Calculated properties

[RPBE on r2SCAN geometries] Si(100)-(2×1), with one Cl on each dimer atom, one impact of a neutral 5 eV F atom, incident along the normal, on a line that passes 1.91 Å from Si 1.2 Å below the top and 0.14 Å from Si 2.5 Å below the top, slab at 0 K, at the moment of the greatest force on the projectile (remark: not checked against measurements; one trajectory, not a mean): PE vs. resting slab + distant projectile = 2.63 eV
[r2SCAN+rVV10 on r2SCAN geometries] α-quartz SiO₂(0001) with 9.7 geminal silanols per nm² and an OH-for-F exchange density of 9.7 nm⁻², one impact of a neutral 25 eV Ar atom, incident along the normal, on a line that passes 1.19 Å from F 1.3 Å above the top and 1.39 Å from Si at the top, slab at 0 K, at the moment of the greatest force on the projectile (remark: not checked against measurements; one trajectory, not a mean): PE vs. resting slab + distant projectile = 4.99 eV